Calculated properties

Q: What does TASK give for an O vacancy with added H near the interface of HfO2 on GaN(0001) (0.8 Å into the amorphous HfO2 from interface 1, the Ga face, (0001), of GaN against HfO2) (remark: one site in one model; a metastable level in HSE06; the glass itself may hold the carrier; the passivant doesn't stay bonded at the defect; includes a wider rearrangement of the stack; the same calculation in HSE06 missed its lab check)?
A: The +2/+1 trap level above the GaN valence band edge is 0.08 eV.

Task: estimate the DD-r2SCAN result for Mg replacing Si adjacent to a Si antisite on the N site in β-silicon nitride (N site with Si coordination number 3 and average bond distance 1.74 Å, supercell moment 0 μB for charge +3, 1 μB for charge +2) (remark: it has rearranged away from the named sites).
Answer: configuration-coordinate difference ΔQ between the q = +3 and q = +2 equilibrium geometries 5.42 amu^½ Å and largest atom displacement on changing charge state, +3/+2 1.02 angstrom

Task: estimate the optB88-vdW//rev-vdW-DF2 result for the reaction Ru(CH2CHCHCH2)(PhEt)* → Ru(CH2CHCHCH)(PhEt)* + H* on Ru(0001) precovered with 3.8 NH per nm² (1.59 nm² cell, PhEt: ethylbenzene) (remark: the same calculation in rev-vdW-DF2 missed its lab check on clean surfaces' barriers).
Answer: apparent activation energy relative to the gas-phase reactant -1.61 eV

Task: estimate the HISS result for Al on Si's site with added H near the interface of SiO2 on the polar faces of 4H-SiC (0.6 Å into the 4H-SiC from interface 1, the Si face, (0001), of 4H-SiC against SiO2) (remark: one site in one model; its depth differs with its charge; not checked against measurements).
Answer: hydrogen binding energy (positive when bound, relative to the free atom) for a charge-conserving reaction at q = 0 4.00 eV, binding energy relative to an isolated H atom (positive if bound) with the Fermi level at the 4H-SiC valence band maximum 4.00 eV, binding energy relative to an isolated H atom with the Fermi level at midgap of 4H-SiC (positive = bound) 2.59 eV and binding energy relative to an isolated H atom with the Fermi level at the conduction band minimum of 4H-SiC (positive = bound) 0.75 eV

Task: estimate the rev-vdW-DF2 result for SiHCl2 on MnP-type RhSi(011) (axes b < a < c), Si termination, precovered with 8.8 Cl per nm² (surface cell area 1.58 nm²) (remark: this method missed its lab check on clean surfaces; the layer rearranges into a higher form than its reference, and a lower one may exist; an adsorbed state may be short-lived).
Answer: ΔEf (vs. HCl(g), SiH4(g), H2(g)) -1.96 eV and adsorption energy difference from the bare surface (positive if weaker) 1.08 eV

Task: estimate the LDA result for Sc- and P-codoped o-Hf0.5Zr0.5O2 (Pca2₁), Sc at 3.12% and P at 3.12% of the cation sublattice (zero stress, single Hf15Zr15ScPO64 SQS, lowest-energy unconstrained switching path found, 32 f.u. reversed) (remark: not checked against measurements).
Answer: energy barrier for polarization reversal 38.4 meV per formula unit

Task: estimate the HSE result for a substitutional S atom adjacent to a Ni interstitial in diamond cubic silicon [No. 227] (charge +1, spin 1/2, about C1 symmetry, nucleus: Si with 4 Si at 2.34 to 2.35 Å, 5.23 Å from the atom with the most spin) (remark: the isotropic part lacks core polarization).
Answer: smallest-magnitude principal value of the ²⁹Si hyperfine tensor -17.4 MHz, middle principal silicon-29 HFC value by magnitude -18.7 MHz and ²⁹Si A-tensor eigenvalue of greatest magnitude -22.2 MHz

Q: What does RPBE on r2SCAN geometries give for Mo replacing Ni in cubic Ni3Si (trinickel silicide) [No. 221] (remark: not checked against measurements)?
A: The solution energy of Mo relative to bulk Mo and bulk Ni is 1.48 eV.

Task: estimate the HISS result for interstitial O near the interface of amorphous La2O3 on amorphous SiO2 (5.3 Å into the amorphous La2O3 from interface 1, bonded to 3 La + 1 O at charge +2, bonded to 4 La at charge -2, Fermi level at the VBM of amorphous La2O3, against O2 molecules) (remark: one site in one model; includes a wider rearrangement of the stack; not checked against measurements).
Answer: formation energy, charge state -1 2.30 eV

Q: What does ωB97M(2) with measured sublimation enthalpies and rev-vdW-DF2's formation energy of the solid give for the reaction 3 Ni(EtCp)2(g) + 11/2 AlCl3(g) → Ni3Al(s) + 9/2 AlCl(g) + 21 C2H2(g) + 12 HCl(g) (remark: the same calculation in ωB97M-V missed its lab check)?
A: The ΔrH(298 K) is 64.03 eV.

Q: What does LAK on r2SCAN geometries give for an O atom (bonded to 2 In and 1 Ga; 3.22 Å from the defect) at an O vacancy holding one H (charge -1; as H on metal; the missing O was bonded to 3 In and 1 Ga; nearest metals In at 2.1 Å, In at 2.2 Å, Ga at 2.5 Å, In at 2.7 Å and In at 3.6 Å) in amorphous In-Ga-O with In:Ga = 3:1 (remark: such values missed their lab check; a learned potential made the glass; it may ionize in a larger cell; metals trap two of the electrons, and in HSE06 such forms are almost never as stable as charge +1)?
A: The ¹⁷O quadrupolar coupling constant C_Q is 4.72 MHz.

Q: What does DD-PBE0 on HSE06 geometries give for B replacing Ga adjacent to Fe replacing Ga in α-gallium nitride (charge 0, spin 5/2, about C1 symmetry, nucleus: Ga with 4 N at 1.94 to 1.95 Å, 3.17 Å from the atom with the most spin)?
A: The ⁶⁹Ga quadrupolar coupling constant CQ is 4.24 MHz and the net spin within the atom's Voronoi cell is 0.010 electrons.

Task: estimate the r2SCAN + harmonic transition-state theory result for a near-interface Si dangling bond with three O back-bonds at SiO2/Si(110) (4.3 Å into the amorphous SiO2 from interface 2, total charge 0, reaction: Si-H + H2O → Si-OH + H2) (remark: one path at one site in one model; may include a change elsewhere in the stack; only H's modes are counted; no tunnelling; not checked against measurements).
Answer: reverse-rate isotope ratio, H over D, at T = 125 °C 1.7 and reverse-rate isotope ratio, H over D, at T = 400 °C 1.8

Q: What does r2SCAN on HSE06 geometries give for N replacing O adjacent to a H interstitial in orthorhombic HfO2 (hafnium oxide) [No. 29] (charge -1, spin 1/2, on the O site with 3 Hf at a mean 2.10 Å, about C1 symmetry, nucleus: O with 1 H at 2.00 Å and 4 Hf at 2.12 to 2.24 Å, 2.21 Å from the atom with the most spin) (remark: this charge is never the stable one; the electron may be partly the host's own; in a test radical the isotropic part was over 25% off the all-electron value)?
A: The ¹⁷O hyperfine coupling (Axx + Ayy + Azz)/3 is -17.1 MHz and the electron–nuclear dipolar coupling constant T for ¹⁷O (A∥ = A_iso + 2T) is -5.80 MHz.

Q: What does rev-vdW-DF2//r2SCAN+rVV10 give for the reaction NH3(g) → NH2* + H* (dissociative adsorption; NH2 goes to the In atom and H to the N atom) at two bonded surface atoms (bare In and bare N) on clean (10-10) face of GaN (1.32 nm² surface cell) (remark: not checked against measurements)?
A: The energy of adsorption before reaction, with negative values for bound states is -1.53 eV and the E(product) − E(separated reactants) is -1.83 eV.

Q: What does rev-vdW-DF2 give for gaseous Re(C9H18N)O3 (C9H18N has SMILES CC1(C)CCCC(C)(C)[N-]1) (from the crystal with space group Pnma, 4 formula units per primitive cell)?
A: The electric dipole moment is 6.19 D, the lowest harmonic frequency is 15 cm⁻¹, the average Re-O bond distance is 1.735 angstrom and the average Re-N bond distance is 1.934 angstrom.

Task: estimate the ωB97X-D3(BJ) result for an intermediate of the gas-phase ligand exchange Hf(N(CH3)2)4 + Al(CH3)2Cl → Hf(N(CH3)2)3Cl + Al(N(CH3)2)(CH3)2 (on the singlet surface, new bonds made with the old ones still present).
Answer: Al–N distance (bond formed in the reaction) 1.93 angstrom and Mayer bond order of the new Al–N bond made by the reaction 0.59

Task: estimate the harmonic transition-state theory on r2SCAN+rVV10//rev-vdW-DF2 result for the reaction Rh(MeCp)(chd)* + H* → Rh(chd)* + MeCpH* on Rh(111) precovered with 10.2 H per nm² (1.57 nm² cell, MeCpH: 1-methylcyclopentadiene, chd: 1,3-cyclohexadiene) (remark: the same calculation in rev-vdW-DF2 missed its lab check on clean surfaces' barriers; the path may rise further; the barrier may be too low, as DFT didn't follow the whole path; only an estimate, as no saddle converged; the slab's lower magnetic state isn't used; may be too fast, as any rise to the separated fragments isn't counted).
Answer: log10(kf/s⁻¹) at 200 °C, per site at unit coverages 5.8, log10(kf/s⁻¹) at 300 °C, per site at unit coverages 7.0 and log10(kf/s⁻¹) at 400 °C, per site at unit coverages 7.8

Task: estimate the PBEsol on r2SCAN geometries result for one Fe interstitial in organosilicate glass (SiCOH) with one CH3 per Si (defect charge +1, EF at mid-gap, mean over cells (lowest-energy site in each)) (remark: not checked against measurements; the glass is a bond-switching model).
Answer: E_sol vs. bulk Fe 3.86 eV and insertion energy relative to an isolated Fe atom -1.80 eV

Task: estimate the r²SCAN result for vacancy-mediated migration of Pd in hexagonal NbSi2 (niobium disilicide) [No. 180] (Nb-site substitutional–vacancy pair, vacancy also on the Nb site).
Answer: palladium Bader net charge in the minimum-energy state -0.58 e, magnetic moment of the palladium atom in the minimum-energy configuration 0 μB, relaxation volume in the lowest-energy state -6.5 Å³, shortest Pd-Si distance in the lowest-energy state 2.58 angstrom and shortest Pd-Nb distance in the lowest-energy state 3.21 angstrom

Q: What does r²SCAN give for a Br interstitial in cubic RhAl (rhodium aluminide) [No. 221] (Br absorbed from Br2 gas into its preferred site, coordinated to 2 Al and 4 Rh) (remark: not checked against measurements; the small cell strains the interstitial, raising its energy)?
A: The solution energy E_sol excluding zero-point energy is 9.47 eV and the ZPE-corrected solution energy is 9.51 eV.

Task: estimate the rev-vdW-DF2 result for NiCl2* → NiCl* + Cl* on Al-precovered Al/Ni-terminated NiAl(110) (12.8 Al/nm²) (surface cell area 0.94 nm²) (remark: this method missed its lab check on clean surfaces' barriers; the surface itself rearranges).
Answer: reverse activation energy relative to the separately adsorbed products 0.51 eV

Q: What does rev-vdW-DF2 give for the reaction N2H4* → 2 NH2* on Mo(110) precovered with 6.2 I per nm² (1.12 nm² cell) (remark: not checked against measurements)?
A: The reaction energy with each species adsorbed separately is -2.48 eV.

Q: What does rev-vdW-DF2 give for the decomposition of chemisorbed or physisorbed CH3CH2CH3 to surface-bound CH3CH2CH2 and H on Co/Si-terminated CoSi2(110)?
A: The C-H separation at the saddle point for the dissociating bond is 1.70 angstrom, the ν‡ (magnitude of the imaginary frequency, fixed slab) is 796 cm⁻¹, the Q_ads^TS (Bader, net) is -0.25 e and the zero-point energy correction to the forward activation energy is -0.11 eV.

Q: What does HSE give for Hf replacing Al in theta-alumina (charge 0, spin 1/2, on the Al site with 6 O at a mean 1.93 Å, about Cs symmetry, nucleus: Al with 6 O at 1.81 to 1.99 Å, 3.05 Å from the atom with the most spin, mean of 2 alike) (remark: the isotropic part lacks core polarization)?
A: The principal ²⁷Al hyperfine coupling of smallest magnitude is 63.5 MHz, the ²⁷Al principal hyperfine constant Aii (middle in magnitude) is 63.9 MHz and the aluminum-27 A-tensor principal value with the largest magnitude is 68.8 MHz.

Task: estimate the HSE result for Ca replacing Al adjacent to Zn replacing Al in wurtzite aluminum nitride (charge 0, spin 1, about C1 symmetry, nucleus: Al with 4 N at 1.86 to 1.88 Å, 5.32 Å from the atom with the most spin) (remark: the isotropic part lacks core polarization).
Answer: isotropic component of the aluminum-27 hyperfine interaction -12.4 MHz and axial part b of the aluminum-27 hyperfine interaction (A∥ = A_iso + 2b) 0.38 MHz

Q: What does HSE give for Sn on Ga's site near the interface of amorphous Al2O3 on β-Ga2O3(-201) (7.0 Å into the β-Ga2O3 from interface 1) (remark: one site in one model; shallow levels aren't counted)?
A: The stable charge across the gap of β-Ga2O3 is 1 e.

Task: estimate the r²SCAN result for vanadium replacing Si adjacent to a F interstitial in 4H-silicon carbide [No. 186] (4H polytype, +2 charge state, Si site with 4 C neighbors at 1.88–1.89 Å).
Answer: Bader charge on a single C atom at 3.6 Å from the defect centre -2.71 e and Bader charge on a single Si atom at 5.0 Å from the defect centre 2.71 e

Task: estimate the transition-state theory on rev-vdW-DF2//r2SCAN+rVV10 result for the etch step (*Ge)(*Si)(*SiH)GeF + HF(g) → (*Si)(*SiH)GeF2 + *GeH (HF breaking the Ge-Ge back bond) on (100)-oriented Si0.5Ge0.5 with a 2×1 surface whose dimer atoms each carry one H (initial Ge coordination: F 1.77, Si 2.40, Si 2.47, Ge 2.44 Å, 2.44 Å bond broken, cell area 1.22 nm²) (remark: r2SCAN+rVV10 missed its lab check on barriers; one random arrangement of the alloy).
Answer: log10(r/s⁻¹) for barrier crossing per vacant site from the gas at 1 Torr and 25 °C -16.0, log10(r/s⁻¹) for barrier crossing per vacant site from the gas at 1 Torr and 250 °C -8.0, log10(r/s⁻¹) for barrier crossing per vacant site from the gas at 1 Torr and 600 °C -3.6, log10 of the rate constant in s⁻¹ for reaction from the adsorbed state at 25 °C -14.0, log10 of the rate constant in s⁻¹ for reaction from the adsorbed state at 250 °C -2.7 and log10 of the rate constant in s⁻¹ for reaction from the adsorbed state at 600 °C 3.3

Task: estimate the r²SCAN result for an O atom (bonded to 2 In and 1 Ga; 3.47 Å from the defect) at interstitial H (charge -1; as a hydroxyl; nearest metals Ga at 2.5 Å, In at 2.7 Å, In at 2.9 Å, In at 2.9 Å and In at 2.9 Å) in amorphous oxide with a metal composition of In:Ga:Zn = 10:1:1 (remark: such values missed their lab check; a learned potential made the glass; metals trap two of the electrons, and in HSE06 such forms are almost never as stable as charge +1).
Answer: ¹⁷O quadrupolar coupling constant C_Q 3.77 MHz and quadrupolar asymmetry 0.46

Q: What does ωB97M-V/C-PCM//B3LYP-D4 give for the aqueous cleavage of the Ge-Ge bond of Ge(GeH3)(OH)2-GeH3 (a cluster model of germanium) by water (6 further explicit waters, in pure water, direct path with no adduct) (remark: this method missed its lab check; ωB97M-V's barriers for Ge and SiGe are far above those from measured etch rates)?
A: The Gibbs free energy barrier at 25 °C (largest rise from the reactants or any preceding minimum) is 132.1 kJ mol⁻¹ and the log10(k_Eyring/s⁻¹) per bond at 25 °C in pure water is -10.4.

Q: What does a mean-field microkinetic model on optB88-vdW//rev-vdW-DF2 (worse than guessing on published processes) give for W thermal ALD process W(CH3)6/O2/CH3OH on W(110) (doses: 10 Pa for 2 s then 100 Pa for 10 s then 100 Pa for 10 s, with 5 s purges) (remark: this model missed its lab check; the model has no sink for the precursor's carbon, so any that stays limits growth; saturation is unsure, as dense layers rebuild the surface; no growth of W; that may be false, as this functional puts deposition too far uphill; a gap in growth may be false, as a full layer can jam in the model)?
A: The net growth per cycle (GPC) of W at 300 °C is 0.092 atoms/nm².